Computed values

BaTaO$_{3}$ [Pm$\bar{3}$m]; GGA-PBE; N(E) within ~0.4 eV of E$_{F}$ 0.235 states/eV per atom
In$_{2}$GaP$_{2}$Bi [P3m1], Se-on-P substitution (next to 1 Ga and 3 In), ε$_{biaxial}$ = -1%, strain plane (0001) in the ordered-cell basis, Se doping level 25%; GGA-PBEsol; N(E) within ~0.4 eV of E$_{F}$ 0.257 states/eV per atom
Sc$_{3}$CuAu$_{2}$Si$_{3}$ [Amm2]; r2SCAN meta-GGA; N(E) within ~0.4 eV of E$_{F}$ 0.218 states/eV per atom
Ta [Im-3m]; GGA-PBE; N(E) within ~0.4 eV of E$_{F}$ 1.318 states/eV per atom
Hf$_{2}$CN [P$\bar{3}$m1], neutral N on the C site, 36-atom host supercell; r2SCAN meta-GGA; N(E) within ~0.4 eV of E$_{F}$ 0.263 states/eV per atom
Mo3Ni2 [C2/m]; DFT-LDA; N(E) within ~0.4 eV of E$_{F}$ 0.656 states/eV per atom
TaSi$_{5}$C$_{6}$ [P3m1], neutral Si vacancy defect (site 2 of 5), 48-atom host supercell; GFN1-xTB (tight binding); N(E) within ~0.4 eV of E$_{F}$ 0.269 states/eV per atom
hexagonal copper monosulfide, neutral Cu vacancy defect (3-fold site), 36-atom host supercell; PBE+D4; N(E) within ~0.4 eV of E$_{F}$ 0.392 states/eV per atom
AlCdZr$_{2}$Ni$_{4}$In$_{2}$ [Amm2]; LAK (remark: doubtful: the average over energy may be far from the value at the Fermi level itself, and can even change the other way); N(E) within ~0.4 eV of E$_{F}$ 0.551 states/eV per atom
Zr2Mo2S7Br [Pm], close pair; vdW-DF-C09 (remark: doubtful); N(E) within ~0.4 eV of E$_{F}$ 0.327 states/eV per atom
Si$_{4}$GeC$_{2}$Sn [Pm]; r2SCAN meta-GGA; N(E) within ~0.4 eV of E$_{F}$ 0.146 states/eV per atom
ScCdSn [P-62m]; GGA-PBEsol; N(E) within ~0.4 eV of E$_{F}$ 0.763 states/eV per atom
P$_{4}$Te$_{3}$ [R$\bar{3}$m], neutral Te on the P site (3-fold site), 28-atom host supercell; PBE+D3(BJ); N(E) within ~0.4 eV of E$_{F}$ 0.318 states/eV per atom
Hf$_{2}$ZrTiSe$_{8}$ [P$\bar{3}$m1], Bi-on-Se substitution (site 3 of 4), 12.5% Bi doping; rev-vdW-DF2; N(E) within ~0.4 eV of E$_{F}$ 0.293 states/eV per atom
BaPd$_{2}$CTe [Pmm2], neutral Te vacancy defect, 30-atom host supercell; GGA-PBEsol; N(E) within ~0.4 eV of E$_{F}$ 0.452 states/eV per atom
Ag$_{5}$Pb$_{2}$O$_{6}$ [P$\bar{3}$1m], neutral Pb on the Ag site (6-fold site), 26-atom host supercell; SCAN; N(E) within ~0.4 eV of E$_{F}$ 0.174 states/eV per atom
BaHfGe2Cl [Cc], Sn substituting for Ge (4-fold site), 25% Sn; GGA-PBE; N(E) within ~0.4 eV of E$_{F}$ 0.405 states/eV per atom
Cu2Al3 [P-3m1], Sn substituting for Al (11-fold site), 5.56% Sn; r2SCAN+D3(BJ); N(E) within ~0.4 eV of E$_{F}$ 0.273 states/eV per atom
Ti2Fe3Ga [P63/mmc]; r2SCAN meta-GGA (remark: doubtful); N(E) within ~0.4 eV of E$_{F}$ 0.558 states/eV per atom; spin polarization near the Fermi level 0.30 %; maximum atom-resolved spin moment 2.136 Bohr magnetons
SbAs$_{4}$ [C2/m]; GGA-PBEsol; N(E) within ~0.4 eV of E$_{F}$ 0.160 states/eV per atom
Mg2Cu3Zn [R-3m], Li substituting for Zn, 1 in 4; rev-vdW-DF2; N(E) within ~0.4 eV of E$_{F}$ 0.393 states/eV per atom
Cr$_{3}$MoFeCoB$_{4}$ [Pm]; GGA-PBE; N(E) within ~0.4 eV of E$_{F}$ 0.839 states/eV per atom; spin polarization near the Fermi level -2.82 %; maximum atom-resolved spin moment 1.652 Bohr magnetons; mixing energy relative to Mo$_{4}$FeCoB$_{4}$ and Cr$_{4}$FeCoB$_{4}$ in the P4/m structure 18.73 meV atom⁻¹
GaBPAs [R3m]; r2SCAN meta-GGA; N(E) within ~0.4 eV of E$_{F}$ 0.062 states/eV per atom
molybdenum, substitutional W atom, 1/32 substitution; LAK; N(E) within ~0.4 eV of E$_{F}$ 0.564 states/eV per atom